B3LYP-D4/C-PCM run on the first intermediate in the aqueous cleavage of the Si-N bond of Si(NH2)3-N(SiH3)2 (a cluster model of silicon nitride) by water (helped by H2SO4), 3 further explicit waters, etchant at 1 mol/L, its parts already together, associative path; at this point: adduct finished: length of the Si–N bond to the leaving group = 1.730 Å, new Si–O bond length = 1.864 Å, entering group–reaction centre–leaving group bond angle = 92 deg
LAK on r2SCAN geometries run on amorphous InGaZnO_x (In/Ga/Zn molar ratio 2/1/1), In atom (bonded to 5 O; 3.76 Å from the defect) at an O vacancy holding one H (charge -1; as H on metal; the missing O was bonded to 2 In and 2 Zn; nearest metals Zn at 1.5 Å, Zn at 2.1 Å, In at 2.5 Å, In at 2.5 Å and In at 2.9 Å) (remark: such values missed their lab check, which had only other elements; a learned potential made the glass; it may ionize in a larger cell; metals trap two of the electrons, and in HSE06 such forms are almost never as stable as charge +1; includes a lasting rearrangement of the glass) finished: indium-115 quadrupolar coupling C_Q = 241 MHz
LAK on r2SCAN geometries run on amorphous In-Ga-Zn oxide (In:Ga:Zn = 5:1:6), O atom (bonded to 1 In, 1 Ga and 2 Zn; 2.89 Å from the defect) at interstitial H (charge +1; as a hydroxyl; nearest metals Zn at 2.4 Å, Zn at 2.6 Å, In at 2.7 Å, In at 2.9 Å and Zn at 3.0 Å) (remark: such values missed their lab check; a learned potential made the glass) finished: ¹⁷O NMR quadrupolar coupling parameter C_Q = -2.16 MHz
scalar-relativistic LDA run on an isolated pair of neutral Fe and La atoms, lowest electronic state found, relative to the separate atoms (remark: not checked against measurements) finished: interaction potential at an internuclear distance of 1.3 Å = 21.21 eV, interaction potential at an internuclear distance of 1.4 Å = 9.367 eV, interaction potential at an internuclear distance of 1.5 Å = 2.172 eV, interaction potential at an internuclear distance of 1.6 Å = -2.028 eV, interaction potential at an internuclear distance of 1.8 Å = -5.281 eV, interaction potential at an internuclear distance of 2 Å = -5.501 eV
r2SCAN + SOC run on Y2Ni3Si5 [Ibam], r2SCAN structure, axes c < a < b finished: mean Fermi velocity vF = 5.49 ×10⁵ m/s
ωB97M-V//ωB97X-D3(BJ) run on reaction CrO3(g) + e⁻ → CrO2⁺(g) + O(g) + 2e⁻ (remark: not checked against measurements; unsure, as CCSD(T) disagrees) finished: thermochemical threshold at 0 K = 13.77 eV
PBE0-D3(BJ)/SMD//B3LYP-D4 run on cleavage of the Ge–O bond by HF in water for the Ge(OH)F2-OGe(OH)3 cluster model of GeO2, with 3 extra explicit water molecules and 1 M etchant, via an associative route other than the lowest route identified (remark: this method missed its lab check) finished: activation free energy at 25 °C (largest rise from the reactants or any earlier minimum) = 37.3 kJ mol⁻¹
rev-vdW-DF2 run on bare W(110) surface, ordered monolayer of the phosphonic acid C12H24F3O3P (R-PO(OH)2 → RPO3H* + ½ H2, R = 12,12,12-trifluorododecyl), 1-molecule cell, 3.54 molecules/nm² (remark: this kind of calculation missed its lab check; such changes were mostly too negative) finished: work function shift relative to the uncoated surface = -1.37 eV